Simulation summary

Task: estimate the SCAN result for a substitutional Co impurity at the Ru site (Co_Ru) in RuB2 [#59] (1 out of 8) (remark: doubtful: it includes the strain energy of another functional's geometry).
Answer: substitution energy 0.99 eV

Task: estimate the DFT-PBE result for the (100) face of Al4MoTi [#10] (slab thickness = 18.3 Å).
Answer: work function 4.13 eV

Q: What does WC give for MoWLi12N8 [#115]?
A: The calculated widest gap in the density of states around EF is 2.831 eV and the calculated energy gap between occupied and unoccupied states is 2.831 eV.

Q: What does DFT-PBE give for GaAl2InO6 [#146]?
A: The formation enthalpy is -2.28 eV/atom.

Q: What does rev-vdW-DF2 give for a nanosheet of Sb2SeTe2 [#8] (1-layer)?
A: The formation enthalpy is -0.11 eV/atom.

Q: What does mBJ give for ZrHfLaNaO6 [#82]?
A: The harmonic average of the effective mass of holes over crystal directions is 1.572 m₀.

Q: What does DFT-PBE give for a neutral S-on-Pt antisite in a sheet of PtS2 (under +2% of biaxial strain in its plane, 36-atom cell)?
A: The conduction band minimum below the vacuum level is 4.78 eV.

Q: What does SCAN give for In2Al4P3As3 [#8] (remark: doubtful: it includes the strain energy of another functional's geometry)?
A: The formation energy referenced to the Cm phases of In2PAs and Al2PAs is 15.35 meV atom⁻¹.

Q: What does DFT-PBEsol give for WMo [Cmmm]?
A: The D(E) averaged from about 0.2 eV below to about 0.2 eV above EF is 0.543 states/eV per atom.

Task: estimate the PW91 result for the (11-20) surface of VSe [P63/mmc] (7.3 Å film) (remark: not the ground state).
Answer: D(E) averaged from about 0.4 eV below to about 0.4 eV above EF 1.155 states/eV per atom, spin polarisation of the electronic states near the Fermi level 38.50 % and highest spin moment of any atom 1.809 μ_B

Task: estimate the DFT-PBEsol result for SnInAu [#38].
Answer: V/N 24.0 Å^3/atom

Q: What does DFT-PBEsol give for the (001) surface of In [I4/mmm] (13.6 Å film) (remark: doubtful)?
A: The work function is 4.09 eV.
In the lab, In (tetragonal, In type, I4/mmm) shows a work function of 4.08 eV.

Q: What does DFT-PBEsol give for the (0001) face of Zn3Li [#194] (slab thickness = 8.7 Å)?
A: The calculated band gap is 0.00 eV.

Q: What does PET-MAD-S 1.6+D3(BJ) (machine-learned potential) give for Al2Ga2InAs5 [#160]?
A: The V/N is 23.6 Å^3/atom.

Q: What does PBE+D3+U give for MgZnLa4O8 [Cmmm] (remark: doubtful: it includes the strain energy of another functional's geometry)?
A: The formation energy referenced to the I4/mmm phases of MgLa2O4 and ZnLa2O4 is 0.365 meV atom⁻¹.

Task: estimate the DFT (LDA) result for a neutral B vacancy defect (Vac_B) (site 2 of 2) in LiB4Ge [#47] (24 atoms per supercell).
Answer: D(E) averaged from about 0.4 eV below to about 0.4 eV above EF 0.220 states/eV per atom

Q: What does DFT-PBEsol give for a slab model of the (100) surface of TiSi (ca. 7 Å thick, outermost titanium exchanged for zirconium)?
A: The D(E) averaged from about 0.2 eV below to about 0.2 eV above EF is 0.534 states/eV per atom.

Q: What does DFT (LDA) give for NbTaLiNaO6 [#146] (remark: doubtful: it includes the strain energy of another functional's geometry)?
A: The formation enthalpy is -2.92 eV/atom.

Task: estimate the DFT (LDA) result for a sheet of HfTe2 [P-3m1] (3 layers).
Answer: work function 5.05 eV

Task: estimate the WC result for a substitutional B impurity at the Se site (B_Se) (3-fold site) in InMo6Se8 Chevrel phase (1 out of 16).
Answer: D(E) averaged from about 0.4 eV below to about 0.4 eV above EF 0.517 states/eV per atom

Task: estimate the DFT-PBEsol result for the (11-20) face of NiCoGe2Si2 [#160] (slab thickness = 3.9 Å).
Answer: D(E) averaged from about 0.2 eV below to about 0.2 eV above EF 0.549 states/eV per atom

Q: What does HSEsol give for Zn substituting for Al (next to 3 As and 1 P) in Al2PAs [R3m] (1 in 16)?
A: The calculated widest gap in the density of states around EF is 1.594 eV and the calculated energy gap between occupied and unoccupied states is 0.000 eV.

Q: What does DFT-r2SCAN give for half-Heusler SnPtZr?
A: The V/N is 21.6 Å^3/atom.

Q: What does SCAN give for Al2Ga4P3Sb2As [#8]?
A: The effective mass of electrons is 0.08 m₀.